DFT results

(100)-oriented tetragonal BaAl$_{2}$Te$_{4}$ surface (space group P4/nbm, #125), 8.4 Å film by BEEF-vdW -> electron affinity χ 3.62 eV
(100)-oriented orthorhombic ordered Mg$_{0.5}$Cd$_{0.5}$O surface (space group Pmmn, #59), 9.4 Å film by DFT-HSE06 -> electron affinity χ 3.74 eV